crystal, space group, case, method, remark, result
Al(CH₃CH)(C₂H₅)₂ + H₂ abstraction channel of the gas-phase H + Al(C₂H₅)₃ reaction, -, -, CCSD(T)//ωB97X-D3(BJ), the same calculation in ωB97M-V missed its lab check on activation energies, "enthalpy of activation at 298 K (doublet pathway, from separated reactants) 17.0 kJ/mol"
"aqueous SiH₂(GeH₃)-OH + F⁻ reaction (Si–O cleavage, SiGe cluster model)", -, "3 additional explicit water molecules, 1 M etchant, associative mechanism", LC-ωPBE-D3(BJ)/SMD//B3LYP-D4, "this method missed its lab check; no saddle was found, so a constrained structure stands in for it", Gibbs free energy of the first transition state (Si-F bond formation) relative to the separated reactants at 25 °C 51.3 kJ/mol; ΔG(separated reactants → TS2) for Si–O bond cleavage with transfer of hydrogen at 25 °C 87.2 kJ/mol
"fluorinated monoclinic ZrO2(-111), with 18.0 F per nm²", -, "ligand transfer F* + TiCl4 → Cl* + TiFCl3, which hands Cl to a top Zr atom (originally bonded to 5 F and 3 O; already with 1 Cl in place of as many F), 1.33 nm² cell", r2SCAN+rVV10, "the ligand ends on another atom; the starting surface has a lower form; the surface is metastable, as it has a lower form", product-state Cl-Zr distance between the atoms intended to bond 4.26 Å
amorphous Ga-Zn oxide (Ga:Zn = 2:1), -, "O atom (bonded to 3 Ga at 1.86 to 1.91 Å), defect-free, quenched sample 7", r2SCAN with semicore states, such values missed their lab check; a learned potential made the glass, ¹⁷O QCC (C_Q) 5.05 MHz
clean Cu(100) single-crystal surface, -, "ordered monolayer of the carboxylic acid C12H25NO2 (R-COOH → RCOO* + ½ H2, R = 11-aminoundecyl), Γ = 5.26 molecules nm⁻², 2/cell", rev-vdW-DF2, this kind of calculation missed its lab check; such tilts were far too large, mean tilt angle θ of the tails relative to the surface normal 29.5 °
IrCp(CO)2 adsorbed on Ir(211) precovered with 7.7 CO per nm², -, in-plane cell area 1.82 nm², rev-vdW-DF2, "this method missed its lab check on clean surfaces; an adsorbate's ring lies on the surface, and has nearly left its metal; an adsorbed state may be short-lived; a pose with a barely broken bond is lower; it may split as it lands", ΔE_ads relative to the clean surface (positive = weaker adsorption) 1.97 eV
m-hafnium(IV) oxide, -, "titanium–magnesium defect pair (Ti_Hf–Mg_Hf), q = 0", r2SCAN, -, "Bader charge on a single O atom at 3.0 Å from the defect centre, the lower of 2 distinct values there -1.38 e; Bader charge of one O atom 3.0 Å from the defect center (higher value of the 2 types at that distance) -1.32 e; Bader charge of one O atom 3.1 Å from the defect center -0.77 e; Bader charge of one O atom 3.2 Å from the defect center -1.32 e; Bader charge of one O atom 3.7 Å from the defect center -1.29 e; Bader charge of one O atom 3.9 Å from the defect center -1.37 e"
otherwise H-covered diamond(110), -, "reaction C2H2(g) → C2H2* (addition to dangling bonds; one C atom bonds to the bare site) at a bare C atom, H adsorbed on a neighboring C atom, simulation cell of 1.07 nm²", r2SCAN+rVV10, this method missed its lab check on barriers, activation energy from the adsorbed state 0.49 eV; E(TS) − E(separated reactants) 0.24 eV; ΔE‡_rev 0.72 eV; overall activation energy (maximum energy increase from any state to any later state) 0.49 eV
single Nb atom adsorbed on a suspended 2H-MoS₂ monolayer, -, -, r2SCAN+rVV10 with spin–orbit coupling, such values missed their lab check, (+2/+1) defect level above the top of the valence band -0.19 eV; (+2/+1) defect level below the bottom of the conduction band 1.92 eV; ε(+2/+1) vs. vacuum -6.32 eV
"K-doped, O-deficient tetragonal Hf₀.₅Zr₀.₅O₂ (P42/nmc) with K on 6.25% of cation sites and compensating vacancies on 4.69% of O sites", -, "fully relaxed Hf₁₅Zr₁₅K₂O₆₁ supercell, one special quasi-random structure", r2SCAN, "not checked against measurements; the tetragonal cell is distorted, and is tetragonal only on average", "pseudocubic lattice parameter, shortest axis 5.126 Å; pseudocubic lattice parameter bpc, with apc ≤ bpc ≤ cpc 5.130 Å; longest edge of the pseudocubic cell 5.173 Å"
hexagonal N₆Ta₅, P6₃/mcm, diffusion of interstitial nickel, RPBE on r2SCAN geometries, "not checked against measurements; may be a little too low, as the path may rely on the cell's periodic images", "migration energy in the (001) plane 3.00 eV; upper limit on the migration energy for diffusion in all three dimensions 6.43 eV; formation energy of the highest transition state for Ni migration, referenced to bulk Ni 5.60 eV"
α-cristobalite SiO2(101) with 4.9 single silanols per nm², -, "etch step (*O)3Si(NH2) + HCl(g) → (*O)3SiCl + NH3(g) (HCl replacing NH2), 1.63 nm² cell", r2SCAN+rVV10, the saddle covers only a later part of the step, "ΔE_ZPE, adsorbed reactant to TS -0.01 eV"
zinc blende indium monophosphide, F-43m, "silicon–phosphorus defect pair (Si_In–P_In), charge +2, spin 1/2, about Cs symmetry, nucleus: P with 1 Si at 2.29 Å and 3 In at 2.62 Å, 3.78 Å from the atom with the most spin", r2SCAN on HSE06 geometries, the isotropic part lacks core polarization, isotropic hfcc a(³¹P) 72.9 MHz; axial hyperfine parameter b of phosphorus-31 (with A∥ = a + 2b) 9.57 MHz
perovskite BaTiO3 with 2 K for Ba and 2 Ta for Ti in 8 formula units, -, "one quasi-random cell, stress-free, space group Cm", r2SCAN+rVV10, not checked against measurements, computed band gap 2.6 eV
hexagonal AlCTi₂, P6₃/mmc, "nickel diffusing by the vacancy mechanism, Al-site substitutional–vacancy pair, vacancy also on the Al site", RPBE on r2SCAN geometries, not checked against measurements, solute–vacancy binding enthalpy at 0 K (positive when the pair is bound) 0.17 eV
monoclinic (P21/c) HfO2 with Y on 3.12% of the cation sites and F on 1.56% of the anion sites, -, "stress-free, one quasi-random Hf31YO63F cell", r2SCAN+rVV10, -, mean Z* of Y 3.93 e; mean Z* of Hf 5.12 e; mean Z* of O -2.56 e; mean Z* of F -1.52 e